First-principles data

crystal & space group & system & method & result \\
\hline
ScInAl2O6 & No. 164 & - & DFT (r2SCAN) & CBM effective mass 0.46 m_e \\
GaPbTe & R-3m & -1.5% biaxial strain in the (0001) plane & rev-vdW-DF2 & lattice strain Δd/d_0 of the (0001) planes 0.987 % \\